La₃Y₅O₁₂ (space group P1) by r2SCAN meta-GGA (remark: signs depend on the cell's orientation) → piezoelectric charge coefficient d21 -0.1 pC/N, piezoelectric charge coefficient d22 -0.4 pC/N, piezoelectric charge coefficient d23 0.7 pC/N, piezoelectric charge coefficient d24 0.2 pC/N, piezoelectric charge coefficient d25 0.3 pC/N, piezoelectric charge coefficient d26 0.9 pC/N
Na2TiOS2 (space group P21/c) by r2SCAN meta-GGA → ω_max 811 cm^-1, average phonon frequency ⟨ω⟩ 243 cm^-1, first-moment Debye temperature 465 K, largest gap in the vibrational density of states (VDOS) 123 cm^-1, ZPE 45.1 meV per atom, isochoric specific heat capacity (298 K) 0.747 J/(g K)
Sr₂Cu₂CoO₂S₂ (space group I4/mmm) by r2SCAN meta-GGA → isochoric specific heat capacity (298 K) 0.445 J/(g K)
La₃Y₁₃O₂₄ (space group C2) by r2SCAN meta-GGA (remark: signs depend on the cell's orientation) → second-harmonic generation coefficient d16 -0.70 pm/V, second-harmonic generation coefficient d23 0.43 pm/V, second-harmonic generation coefficient d22 0.09 pm/V, second-harmonic generation coefficient d14 -0.03 pm/V
Cd₃Te₂S (space group P3m1) by r2SCAN+rVV10 → orientation-averaged linear expansion coefficient α(300 K) 4.1 ×10⁻⁶ K⁻¹, average linear CTE (300–1000 K) 4.4 ×10⁻⁶ K⁻¹, mean linear CTE at 300 K (full QHA) 4.3 ×10⁻⁶ K⁻¹, thermodynamic Gruneisen parameter (300 K) 0.44, rate of pressure rise with temperature at constant volume at 300 K 0.57 MPa/K, ZPE-induced relative change in equilibrium volume 0.32 % of volume
MnN₄H₈Cl₂ (space group C2/m) by HSE06 hybrid DFT → ion-clamped dielectric constant 2.87, real part of the refractive index 1.69, birefringence 0.094, normal-incidence reflectance below the band gap 0.066, electronic polarizability volume 13.2 Å³ per formula unit
OsSbS (space group P2₁/c), temperature: 600 K by r2SCAN meta-GGA → median MFP of heat-carrying phonons 59 nm, median speed of heat-carrying phonons 2.9 km/s, median relaxation time τ of the heat carriers 20 ps
CdInPSe (space group R3m) by r2SCAN and r2SCAN+rVV10 → largest component of the Pockels tensor 3.99 pm/V, max. electro-optic FOM (n³r) 91.6 pm/V, maximum electro-optic figure of merit n³r/ε (ε along the field) 8.02 pm/V